DFT results

## CdAl2HfO6 (space group #187)
SevenNet-0 (machine-learned potential) results
minimum optical phonon frequency ω_min at the Γ point (imaginary modes negative): -271.6 cm-1

## Ge2S3Se (space group #8)
rVV10 results
minimum optical phonon frequency ω_min at the Γ point (imaginary modes negative): 70.49 cm-1

## HgCdSTe (space group #160)
rev-vdW-DF2 results
minimum optical phonon frequency ω_min at the Γ point (imaginary modes negative): 15.28 cm-1

## Y6Rh2Al5SnGe4 (space group #38)
SevenNet-l3i5 (machine-learned potential) results
minimum optical phonon frequency ω_min at the Γ point (imaginary modes negative): 92.50 cm-1